Calculated properties

| compound | space group | system | method | remark | result | lab value |
|---|---|---|---|---|---|---|
| elementary step *OH → *H + *O on the Si-terminated (10-12) surface of TaSi2 | - | - | RPBE//rev-vdW-DF2 | not checked against measurements; the surface itself rearranges | reaction energy at infinite separation of the adsorbed species -0.55 eV | - |
| fluorinated rutile TiO2(110), with 5.2 terminal F and 5.2 bridging F per nm² | - | etch step *TiF + *O + HF(g) + HF(g) → *TiF-F + *O-H + HF(g) (HF splitting its H-F bond over TiF and O, with a second HF as the proton's relay), 1.15 nm² cell | ωB97M-V//r²SCAN+rVV10 | not checked against measurements; sensitive to the slab's thickness; the surface is metastable, as it has a lower form | intrinsic activation energy (relative to the adsorbed reactant) 1.49 eV; energy of the transition state relative to the isolated reactants 0.85 eV; reverse activation barrier relative to the adsorbed products 0.46 eV | - |
| CF2C(O)CHC(CF3)O(ads) → CF2C(O)CHC(CF2)O(ads) + F(ads) on the Cu(111) surface | - | - | harmonic transition-state theory on optB88-vdW//rev-vdW-DF2 | the same calculation in rev-vdW-DF2 missed its lab check on barriers | log10(kf/s⁻¹) at 200 °C 4.8; log10(kf/s⁻¹) at 300 °C 6.2; log10(kf/s⁻¹) at 400 °C 7.3; log₁₀(k_−1/s⁻¹), reverse step, per site with θ = 1 for each reacting adsorbate, T = 300 °C 8.1 | - |
| surface reaction Co(PF3)3_ads → Co(PF3)2_ads + PF3_ads at the Al/Co-terminated (110) surface of CoAl | - | - | harmonic transition-state theory on rev-vdW-DF2 | this method missed its lab check on barriers; the program warned about an electronic state; the barrier may be far too high, as the path may not begin at the reactant's lowest pose; only an estimate, as no saddle converged | log10(kf/s⁻¹) at 200 °C 8.8; log10(kf/s⁻¹) at 300 °C 9.5; log10(kf/s⁻¹) at 400 °C 9.9; log₁₀(k_−1/s⁻¹), reverse step, per site with θ = 1 for each reacting adsorbate, T = 300 °C 3.3 | - |
| amorphous InGaZnO4 | - | In atom (neighbours O at 2.06, 2.10, 2.10, 2.28 and 2.36 Å; nearest metal Ga at 2.96 Å; 2.15 Å from the defect) at an O vacancy (charge +1; the missing O was bonded to 2 In and 1 Ga; nearest metals Ga at 1.9 Å, In at 2.1 Å, In at 3.0 Å, Ga at 3.7 Å and Ga at 3.7 Å) | LAK on r²SCAN geometries | a learned potential made the glass; it may ionize in a larger cell; this form is never the stable one in HSE06 | s contribution to the local spin moment in the PAW sphere 0.021 electrons; p component of the local spin magnetization in the PAW sphere 0.025 electrons; spin-up minus spin-down d occupation in the atom's PAW sphere 0.009 electrons | - |
| twin boundary on (11-21) in WC-type MoP | - | - | RPBE | not checked against measurements | interfacial energy of the grain boundary 0.965 J/m² | - |
| P21/c ZrO2 with 6.25% of the cations replaced by Ga and 6.25% by V | - | cell and ions relaxed to zero stress, single Zr28Ga2V2O64 SQS cell | r²SCAN+rVV10 | - | effective number of nearest neighbors of Ga 4.8; d_mean(Ga), bond length 1.944 Å; effective number of nearest neighbors of Zr 6.5; d_mean(Zr), bond length 2.129 Å; effective number of nearest neighbors of V 4.4; d_mean(V), bond length 1.812 Å | - |
| clean W(110) surface | - | Mo atom (bonded to 6 F) of intact adsorbed MoF6, surface concentration Γ = 0.88 nm⁻² | RPBE ΔSCF on r²SCAN+rVV10 geometries | not checked against measurements; partly dissociated, with a bond stretched by over 18%; at best metastable, as a reacted form is lower; about the mean of a spin-split line; less sure for a transition metal in a compound | molybdenum 3d5/2 core-electron binding energy shift (ΔCEBE) from Mo bonded to 6 F in gaseous MoF6, after addition of the work function of the surface without adsorbate -8.58 eV | - |
| solid Ru(C6H4N)(C5H5) (C6H4N has SMILES [N-]=C=C1C=CC=C1) | - | molecular crystal, space group P212121, 4 formula units per primitive cell, hypothetical packing copied from the Fe analogue | rev-vdW-DF2 | - | crystal density 1.926 g/cm³; length of the shortest crystallographic axis 7.806 Å; median of the three unit-cell edge lengths 10.621 Å; longest cell axis length 10.661 Å; lowest optical phonon frequency at Γ 39 cm⁻¹ | - |
| overlayer of atomic carbon on the Sc/Si-terminated (010) surface of ScSi (lattice parameters c < a < b) | - | surface cell area 1.16 nm² | rev-vdW-DF2 | not checked against measurements | average formation energy per adsorbed species at 0.9 per square nanometre, relative to CH4 and H2 in the gas phase 2.24 eV | - |
| amorphous Si3N4 with 4.3×10¹⁴ cm⁻² NH2 and 4.3×10¹⁴ cm⁻² NH | - | inhibitor layer of dichlorodimethylsilane (bound by SiMe2Cl2 + H* → SiC2H6Cl* + HCl), 1.16 nm² supercell | ωB97M-V//r²SCAN+rVV10 | r2SCAN+rVV10 missed its lab check on layers' densities and losses; one patch of a glass that a learned potential made; the slab has a lower form | saturation coverage θ_sat (filled until no sites remain or further molecules gain over 0.5 eV less than the first) 2.6 molecules per nm² | - |
| CoBr2 | P-3m1 | - | optB88-vdW//rev-vdW-DF2 | open d shells are described poorly without a U; only collinear orders in a small cell were searched | net magnetic moment per f.u. 3 μ_B; highest magnetic moment on any atom 2.46 μ_B | ordered moment 2.86 μB (for Co, 4.2 K) |
| a-In–Ga–Zn–O with cation ratio In:Ga:Zn = 5:1:6 | - | Zn atom (bonded to 5 O; 3.92 Å from the defect) at an O vacancy holding one H (charge +1; as H on metal; the missing O was bonded to 1 In, 1 Ga and 2 Zn; nearest metals Ga at 1.8 Å, Zn at 2.0 Å, In at 2.1 Å, Zn at 2.7 Å and Zn at 3.0 Å) | LAK on r²SCAN geometries | such values missed their lab check; a learned potential made the glass | electric quadrupole interaction constant C_Q(⁶⁷Zn) 22.1 MHz | - |
| RhSi (rhodium silicide) | Pnma | V_Rh-V_Si divacancy | r2SCAN | this method missed its lab check on diffusion in compounds | effective defect formation energy in the stoichiometric compound at 300 °C 3.41 eV | - |
| gaseous AgCl(NH3) | - | name: amminechlorosilver | CCSD(T)//ωB97X-D3(BJ) | not checked against measurements | vertical ionization energy 9.23 eV; adiabatic ionization potential 9.20 eV; EA_vert 0.46 eV; EA_ad (anion is a loosely bound fragment complex) 0.50 eV; VDE of the anion (dissociated into weakly bound fragments) 1.89 eV | - |
| gas-phase reaction SiMe3(NHSiMe3) → SiMe2(NHSiMe3) + Me | - | - | r²SCAN-D4//PBE0-D3(BJ) | - | reaction enthalpy for bond cleavage at 298 K 354.1 kJ/mol | - |